formula; space group; system; theory; result
D019 Fe3Ga; -; -1% strain applied along the [0001] axis; PBEsol; "energy relative to the unstrained cell 1.106 meV/atom; uniaxial stress, positive in tension -2.629 GPa"
As4Te3; R-3m, rhombohedral; biaxially strained by -0.8% in the (0001) plane; PBEsol; "energy relative to the unstrained cell 1.092 meV/atom; mean in-plane stress, positive in tension -0.859 GPa"
Hf3FeIr2; P4/mmm, tetragonal; biaxially strained by -1.2% in the (001) plane; PET-OMat-S (machine-learned potential); "energy relative to the unstrained cell 1.701 meV/atom; mean in-plane stress, positive in tension -1.105 GPa"
Ti5TaRu6; Cmmm, orthorhombic; -3% biaxial strain parallel to (100), zero out-of-plane strain; PET-OMat-S (machine-learned potential); "energy relative to the unstrained cell 44.86 meV/atom; mean in-plane stress, positive in tension -17.39 GPa"
La2Pt3ZnSn4; P-4m2, tetragonal; +3% biaxial strain parallel to (001), zero out-of-plane strain; SevenNet-l3i5 (machine-learned potential); "energy relative to the unstrained cell 21.91 meV/atom; mean in-plane stress, positive in tension 4.706 GPa"
B5PAs3Sb; R3m; +3% biaxial strain in the (10-10) plane; GFN1-xTB (tight binding); "energy relative to the unstrained cell 25.36 meV/atom; mean in-plane stress, positive in tension 9.490 GPa"
SrGaSiH; P3m1; +1.2% biaxial strain in the (10-10) plane; SOGGA; "energy relative to the unstrained cell 1.784 meV/atom; mean in-plane stress, positive in tension 1.369 GPa"
27H-SiC; P3m1; -0.5% biaxial strain in the (0001) plane; MACE-MPA-0 (machine-learned potential); "energy relative to the unstrained cell 0.949 meV/atom; mean in-plane stress, positive in tension -2.898 GPa"
Ba4Mg3Zn; P4/mmm; -1.2% biaxial strain in the (001) plane; PET-MAD-S 1.6 (machine-learned potential); "energy relative to the unstrained cell 0.981 meV/atom; mean in-plane stress, positive in tension -0.329 GPa"
MgTi2O4; Cmcm, orthorhombic; biaxially strained by +3% in the (001) plane; PET-OMAD-S (machine-learned potential); "energy relative to the unstrained cell 20.00 meV/atom; mean in-plane stress, positive in tension 10.39 GPa"
Hg2Cd3Te5; R3m; +2% biaxial strain in the (11-20) plane; BLYP+D3(BJ); "energy relative to the unstrained cell 4.492 meV/atom; mean in-plane stress, positive in tension 1.072 GPa"
K2SiAsP; Ima2, orthorhombic; -1.6% strain applied along the [001] axis; r2SCAN; "energy relative to the unstrained cell 0.815 meV/atom; uniaxial stress, positive in tension -0.564 GPa"
SrCu2O2; I41/amd, tetragonal; biaxially strained by +1.5% in the (110) plane; r2SCAN; energy relative to the unstrained cell 2.762 meV/atom
La4Pd3Rh; P-1; +2% biaxial strain in the (001) plane, other dimensions held; MACE-MPA-0 (machine-learned potential); "energy relative to the unstrained cell 8.399 meV/atom; mean in-plane stress, positive in tension 2.541 GPa"
Ba2HgAs2; Cmc21, orthorhombic; biaxially strained by -2.4% in the (001) plane; r2SCAN; "energy relative to the unstrained cell 8.164 meV/atom; mean in-plane stress, positive in tension -1.639 GPa"
wurtzite InSb; P63mc; +1.2% uniaxial strain along [0001]; MS-PBEl; "energy relative to the unstrained cell 1.118 meV/atom; uniaxial stress, positive in tension 0.921 GPa"